Calculated properties

We ran ωB97M-V//r²SCAN+rVV10 on the reaction SiH3Cl → SiH3* + Cl* (opening one of the surface's Si-O bonds) on a-SiO$_{2}$ in the dried state (surface concentration of free OH: 1.4/nm²) with Si sites that are strained and exposed (1.45 nm² cell) (remark: r2SCAN+rVV10 missed its lab check on barriers; an unconfirmed saddle; one patch of a glass that a learned potential made; the slab has a lower form) and found that its E$_{a}$ from the adsorbed state is 0.39 eV and its ΔE‡ relative to the separated reactants is -0.15 eV. When the reaction Si2H6(g) + H* → Si2H5* + H2(g) (exchange with a surface group; the molecule's Si atom gives one of its own H atoms to the leaving group, and takes the surface's) at a surface Si atom on Si(001) surface with a 2×1 surface unit cell and H termination (2.36 nm² cell) is calculated with ωB97M-V//r²SCAN+rVV10 with a CCSD(T) cluster correction (remark: not checked against measurements), the activation barrier from the adsorbed state is 2.40 eV, the ΔE$_{TS}$ with reactants at infinite separation as reference is 1.92 eV, the reverse reaction barrier relative to the adsorbed product state is 2.34 eV and the overall energy barrier including desorption (largest rise from any state to a later one) is 2.40 eV.